{"compound": "A-neodymium oxide", "method": "r2SCAN0", "E_f [eV per atom]": -3.69, "expt.": "formation enthalpy = -3.698 eV/atom (A, 298 K)"}